HSE06 on r²SCAN geometries run on low-density a-InGaZnO4 (ρ = 5.53 g/cm³), O atom (bonded to 2 In, 1 Ga and 1 Zn; 3.87 Å from the defect) at interstitial H (charge -1; as H on metal; nearest metals In at 1.9 Å, In at 2.0 Å, In at 3.6 Å, In at 3.7 Å and In at 3.7 Å) (remark: such values missed their lab check; a learned potential made the glass; usually not the lowest form at this charge) finished: NQCC C_Q for ¹⁷O = -2.63 MHz